BaSi6 on InAlAs2(110) | r²SCAN with HSE06 band edges (remark: this method failed its lab check) | Schottky barrier Φ_n 0.47 eV | Schottky barrier Φ_p 0.89 eV